Simulation summary

Formula & Symmetry & Case & Method & Remark & Result \\
\hline
interstitial O in a Mo(110)/m-HfO₂(010)/Mo(110) stack & - & 1.4 Å from the outermost electrode layer at interface 2, areal density 9.4×10¹³ cm⁻² & DFT-r2SCAN & one site in one model; only its sign was checked against measurements & ΔΦe, positive for increasing effective work function 0.09 eV \\
α-cristobalite SiO2(101) with 4.9 single silanols per nm² & - & gain peak (mostly the O-H stretch of weakly hydrogen-bonded OH bonded to Si; the higher in wavenumber of 2 such) in the infrared difference spectrum (after less before, reacting groups only, field normal to the surface, 20 cm-1 line width) of the step O-H* + Si(nPr)Cl3 → O-Si(nPr)Cl2* + HCl, 1.6 nm² cell & r2SCAN+rVV10 & not checked against measurements; the product may have lower forms & per-cell gain in infrared absorption intensity, given as that of one equally tall line 48 km/mol \\
amorphous In-Ga oxide (In:Ga = 1:1) & - & O atom (bonded to 3 In and 1 Ga; 2.74 Å from the defect) at an O vacancy holding one H (charge +1; as H on metal; the missing O was bonded to 3 In and 1 Ga; nearest metals Ga at 1.9 Å, In at 2.2 Å, In at 2.5 Å, In at 2.8 Å and In at 3.2 Å) & HSE06 on r2SCAN geometries & such values missed their lab check; a learned potential made the glass & ¹⁷O quadrupolar coupling constant C_Q -1.42 MHz \\
an adlayer of acac on Ru(10-11) & - & 0.93 nm² cell, acac: acetylacetonate & optB88-vdW//rev-vdW-DF2 & not checked against measurements & Ē_f per adsorbate (θ = 1.1 nm⁻², zero of energy: CH₄(g), H₂O(g), H₂(g)) 2.97 eV; Ē_f per adsorbate (θ = 2.2 nm⁻², zero of energy: CH₄(g), H₂O(g), H₂(g)) 3.17 eV; Ē_f per adsorbate (θ = 3.2 nm⁻², zero of energy: CH₄(g), H₂O(g), H₂(g)) 3.61 eV; Ē_f per adsorbate (θ = 4.3 nm⁻², zero of energy: CH₄(g), H₂O(g), H₂(g)) 4.21 eV \\
lone copper adatom at a B step on Cu(111) whose edge has silver in every second site & - & - & transition-state theory on PBEsol with r2SCAN+rVV10's prefactor & the same calculation in r2SCAN+rVV10 missed its lab check on barriers; the adatom is metastable, as it's lower once it enters or rearranges the surface; the added element's arrangement is assumed & per-path rate constant for interlayer hopping down the step at 25 °C 1.9 s⁻¹; per-path rate constant for interlayer hopping down the step at 100 °C 520 s⁻¹; per-path rate constant for interlayer hopping down the step at 250 °C 320000 s⁻¹; per-path rate constant for interlayer hopping down the step at 400 °C 1.1e+07 s⁻¹ \\
underdense amorphous InGaZnO₄ of density 5.24 g/cm³ & - & O atom (bonded to 2 In and 1 Ga at 1.88 to 2.16 Å), sample 8, generated by quenching, no defect introduced & HSE06 on r2SCAN geometries & such values missed their lab check; a learned potential made the glass & ¹⁷O quadrupolar coupling constant C_Q 3.55 MHz \\
H_O (one H on an O site) in amorphous In-Ga-Zn oxide with In:Ga:Zn = 3:1:2 & - & - & DD-PBE0 & a learned potential made the glass; not checked against measurements; leaves out sites that trap nothing; some of its traps are shallow in r2SCAN, and may ionise in a larger cell & σ of ε(+1/-1) over sites 0.31 eV; SD of the (+1/-1) CTL over sites, with any downhill hop taken in both charge states 0.24 eV \\
the gas-phase abstraction Ru(cymene)(tmm) + H → Ru(cyclo[C(CH(CH3)2)CHCHC(CH2)CHCH])(tmm) + H2 & - & cymene: p-cymene, tmm: trimethylenemethane & r2SCAN-D4//ωB97X-D3(BJ) & the same calculation in ωB97M-V missed its lab check on transition metals' reaction enthalpies & ΔrH(298 K) -72.1 kJ/mol \\
H/Si(100)-(2×1) with H-Si-Si-H dimers & - & etch step (*O)(*Si)(*SiH)SiF + HF(g) + H2O(g) → (*Si)(*SiH)SiF2···*OH + H2O(g) (HF adding across the Si-O back bond, with H2O as the proton's relay; O inserted in one of its back bonds), 1.18 nm² surface cell & RPBE//r2SCAN+rVV10 & not checked against measurements; a better way to the gas may need less & energy required to desorb the volatile reaction product 0.35 eV \\
an isolated pair of neutral Ga and W atoms & - & lowest electronic state found, relative to the separate atoms & scalar-relativistic r2SCAN & not checked against measurements & pair interaction energy at an interatomic distance of 0.8 Å 453.2 eV; pair interaction energy at an interatomic distance of 0.9 Å 273.7 eV \\
trisilylamine adsorbed on fluorinated monoclinic HfO2(001), with 7.6 bridging F per nm² & - & coverage 0.95 per nm², reacted: split into Si2NH6 (on Hf) and SiH3 (on O), 1 Si-N bond opened & HSE06-D3//r2SCAN+rVV10 & not checked against measurements; one of several forms of this termination; the surface is metastable, as it has a lower form; other products may be lower & reactive chemisorption energy, gas-phase reference (negative = exothermic) -1.41 eV \\
Si₂N₂O in the amorphous state & - & reaction Si-N + H2 → Si-H + H-N of one molecule with one Si-N bond, for one typical Si–N bond of length 1.75 Å, Si bound to 1 O and 3 N, departing N bound to 3 Si, Si–N–Si angles of 119° and 132° to this bond & PBE0-D3(BJ) on r2SCAN+rVV10 geometries & a learned potential made the glass; the highest of 2 saddles & calculated Eg (Γ point, TS) 5.41 eV \\
loss of one I atom from adsorbed Al(C₂H₅)I to the surface, forming Al(C₂H₅)* and I*, on Al-terminated Al₃Ti(110) & - & - & rev-vdW-DF2 & - & stretched Al-I bond length in the TS geometry (bond breaking) 3.22 Å; TS imaginary mode frequency with a frozen slab (absolute value) 21 cm^-1; Q_ads^TS (Bader, net) -0.61 e; ΔZPE‡ (forward) 0.00 eV \\
Ag at the Σ17 (530)[001] symmetric tilt grain boundary in bcc Mo & - & substituting on the most compressed Mo site, one solute atom per 0.87 nm² & DFT-r2SCAN & this method missed its lab check & segregation energy from substitutional solution in bulk molybdenum (negative when the solute is bound) -0.38 eV \\
clean W(110) surface & - & reaction SiH(NMe2)3 → SiH(NMe2)2* + NMe2* (SiH(NMe2)3 = tris(dimethylamino)silane) at a full inhibitor layer of (dimethylamino)trimethylsilane (bound by SiMe3(NMe2) → SiC5H14N* + ½ H2; 2.0 per nm²), 1.48 nm² supercell, gas pressure 10 Pa & transition-state theory on optB88-vdW//r2SCAN+rVV10 & not checked against measurements; an unconfirmed saddle; other bonds change too; the inhibitors move aside, over an unknown barrier; with estimated vibrations & log10 of the rate constant from the adsorbed state in s⁻¹ at 250 °C -7.3 \\
a-Al₂O₃ with a surface OH coverage of 7.2 per nm² & - & reaction Si2H6 → SiH2(SiH3)* + H*, 1.11 nm² supercell & HSE06-D3(BJ)//r2SCAN+rVV10 & r2SCAN+rVV10 missed its lab check on barriers; a lower path may exist; one patch of a glass that a learned potential made; the saddle may be that of another motion; the slab has a lower form & transition-state energy relative to the separated reactants 0.68 eV \\
In₂O₃ in the amorphous state & - & In atom (bonded to 5 O; to 6 O without the defect; 2.50 Å from the defect) at interstitial H (charge -1; as H on metal; nearest metals In at 1.8 Å, In at 2.3 Å, In at 2.5 Å, In at 2.5 Å and In at 3.2 Å) & LAK on r2SCAN geometries & such values missed their lab check, which had only other elements; a learned potential made the glass; usually not the lowest form at this charge & ¹¹⁵In quadrupolar coupling constant C_Q -192 MHz \\
a single Al adatom at an A step (with a square microfacet) of Al(111) & - & - & RPBE & the same calculation in r2SCAN+rVV10 missed its lab check on metal adatoms & E_ads at the step foot (vs. free atom, negative = bound) -3.059 eV \\
an O vacancy with added N near the interface of amorphous HfO2 on amorphous InGaZn4O7 & - & 1.0 Å into the amorphous HfO2 from interface 1 & DFT-r2SCAN & one site in one model; a metastable level in HSE06; the glass itself may hold the carrier; includes a wider rearrangement of the stack; the same calculation in HSE06 missed its lab check & (+1/0) charge transition level above the VBM of amorphous InGaZn₄O₇ 1.23 eV \\
elementary step C₂H₂* → CHC* + H* on NiAl(110) (Al/Ni termination, I precoverage 3.2 nm⁻²) & - & surface cell area 0.94 nm² & optB88-vdW//rev-vdW-DF2 & not checked against measurements & reaction energy E_rxn, non-interacting separate adsorbates 0.59 eV \\
otherwise H-covered 4H-SiC(0001) & - & reaction CH3* → CH2* + H* (decomposition of an adsorbed fragment; the group's H moves to a surface Si atom that is two bonds from its site) at two neighbouring top atoms (Si-CH3 and bare Si), 0.98 nm² surface cell & RPBE//r2SCAN+rVV10 & not checked against measurements & energy change of the reaction 0.66 eV \\
AsH₃ adsorption on TiN(111) carrying a complete O overlayer in the positions of the next N plane & - & molecularly adsorbed at 1.08 per nm² & rev-vdW-DF2 & not checked against measurements; an idealized termination & adsorption energy E_ads (negative = exothermic) -0.18 eV \\
tetragonal Si2 W1 & I4/mmm, no. 139 & interstitial H atom (Hᵢ) & DFT-r2SCAN & - & defect relaxation volume (225-site supercell) 3.0 Å^3; separation between the defect atom and its nearest Si neighbour 1.80 Å; Bader charge on the H point-defect atom -0.64 e \\
Mo(CO)₆(ads) on freestanding ML-WSe₂ & - & molecularly adsorbed at 0.66 per nm² & rev-vdW-DF2//r2SCAN+rVV10 & not checked against measurements & adsorption energy E_ads (negative = exothermic) -0.32 eV \\